[DFT-r2SCAN] rhombohedral ordered SrSe0.5S0.5 (R-3m): theoretical density = 4.07 g cm⁻³, ΔE vs. competing phases = 6 meV/atom, atomization energy per atom = 4.68 eV atom⁻¹
[DFT-r2SCAN] Ti3Co4Ga (R-3m), (0001) surface: surface energy per unit area = 2.5 J m⁻²
[DFT-r2SCAN] AlB2-type B2V (P6/mmm): bulk elastic modulus = 296 GPa [lab value: bulk modulus = 286 GPa]
[DFT-HSE06] gamma-Ca2SiO4 (Pnma): computed Eg^dir = 6.06 eV
[DFT-r2SCAN] BaPtSn2 (Cmcm), (010) surface: surface energy per unit area = 0.5 J m⁻²
[HSE06+D3] trigonal AsMoSbTe2 (P3m1): atomic volume = 24 Å3/atom
[DFT-r2SCAN] orthorhombic Be9C3N2 (Immm): bulk elastic modulus = 195 GPa
[DFT-r2SCAN] rhombohedral HgO14Pb3Ru4 (R-3m): computed band-gap energy = 0.0 eV
[a search for surface states (r2SCAN+rVV10)] MgZn2Be2Te5 (C2) (remark: may differ on a face or cut of like energy): surface band gap (semilocal DFT) = 2.27 eV
[DFT-r2SCAN] trigonal AlGa2Se3 (P-3c1): bulk elastic modulus = 21 GPa
[DFT-r2SCAN] B20 FeGe (P213), (110) surface: E_vac − EF = 4.8 eV
[DFT-HSE06] Ca2TeSe (P63/mmc): computed band-gap energy = 2.3 eV